First-principles data

Compound & Functional & Remark & Ev(Ga2AsP) - Ev(GaAs) [eV] & Ec(Ga2AsP) - Ec(GaAs) [eV] \\
\hline
Ga2AsP(001) (P-4m2) [zincblende (100)]/GaAs(100) (F-43m) heterostructure, lattice match 2 & r2SCAN+rVV10 with HSE06 band edges & not checked against measurements & -0.19 & 0.26 \\